Simulation summary

Calculations on a Pd-for-Ta substitution (Pd(Ta)) in tantalum(V) oxide in Cmmm, orthorhombic (x_Pd = 25%) with MS0 yield a total magnetic moment per cell of 1 μB and a largest local magnetic moment (spin contribution) of 0.291 μB.
Calculations on a Mn-for-Cu substitution (Mn(Cu)) in Ru2NiCu in P4/mmm, tetragonal (1 out of 9) with r²SCAN+rVV10 (remark: doubtful: the cells may be in different spin or electronic states, so their differences needn't come from the stated change) yield a total magnetic moment per cell of 4.107 μB.
With LDA, we obtain for an In-for-Sn substitution (In(Sn)) in U2Ir2Sn in P4/mbm, tetragonal (x_In = 25%) (remark: doubtful) a total magnetic moment per cell of 6.174 μB.
With r²SCAN+rVV10, we obtain for V substituting for Al in AlSb in F-43m (1 in 16) a total magnetic moment per cell of 2 μB and a largest local magnetic moment (spin contribution) of 2.165 μB.